r²SCAN gives Ni3MgS4 [P-43m, No. 215] (+4.5% shear deformation between [001] and [110]) a lowest optical phonon at the zone centre (negative if imaginary) of 96.74 cm⁻¹.

OFR2 gives In2SbTe [P4/mmm, No. 123] (at the lattice parameters of Sc2SbTe) a density of states within about 0.2 eV of the Fermi level of 0.260 states/eV per atom and a mean Fermi velocity of 11.68 10⁵ m/s.

MS2 gives FeV5 [P4/mmm, No. 123] (at the lattice parameters of Ta5Fe) (remark: doubtful) a net magnetic moment of 0.42 μB/atom.

GGA-PBEsol gives NiIr2Si6 [P-3m1, No. 164] (at the lattice parameters of Co2NiSi6) a phonon-limited resistivity at 300 K of 18.5 μΩ cm.

GGA-PBEsol gives cotunnite-type magnesium hydride a formation energy of -0.16 eV/atom. In experiments on MgH2 (rutile, P42/mnm), the formation enthalpy is -75.3 kJ/mol.

MS2 predicts that Ru2V [Immm, No. 71] (biaxial ε∥ = -1.6%, (100) plane) has a density of states within about 0.2 eV of the Fermi level of 1.285 states/eV per atom and a mean Fermi velocity of 3.510 10⁵ m/s.

GGA-PBEsol predicts that CrPdNi4 [F-43m] (on the lattice of WPdNi4) has a lowest optical phonon at the zone centre (negative if imaginary) of 73.67 cm⁻¹.

CAM-B3LYP gives Ni2LiIO6 [R3, No. 146] an elastic constant C33 of 174.4 GPa, an elastic constant C44 of 43.76 GPa, a largest spin moment on one atom of 1.749 μB, a Poisson's ratio (Hill average) of 0.267, a longitudinal speed of sound in a polycrystal of 5.900 km/s and a transverse speed of sound in a polycrystal of 3.325 km/s.

GGA-PBEsol predicts that Au4Fr4Se3S [Imm2, No. 44] has a mean electronic relative permittivity of 4.851 and a long-wavelength refractive index (mean over directions) of 2.203.

PET-OMAD-S (machine-learned potential) predicts that AlPSSe3 [P1, No. 1] has a lowest optical phonon at the zone centre (negative if imaginary) of 50.87 cm⁻¹.

r²SCAN gives Pb3Sn2S3Se2 [R3m] a lattice constant a of 4.237 Å and a density of 6.872 g/cm³.

HSE predicts that Sc2Hg2Cu2TeS5 [P1, No. 1] has a volume of 24.1 Å³/atom.

r²SCAN gives RhLaTe [F-43m, No. 216] a bulk modulus of 93 GPa.

GAM predicts that yttrium oxybromide [P4/nmm, No. 129] has a volume of 22.5 Å³/atom.

DFT-LDA gives ZnIrFeHf [F-43m, No. 216] (at the lattice parameters of TiFeIrZn) (remark: without LO-TO splitting) a highest zone-center phonon frequency of 243 cm-1.

GGA-PBEsol predicts that Sr2Co3Ge [R-3m] has a net magnetic moment of 0.37 μB/atom.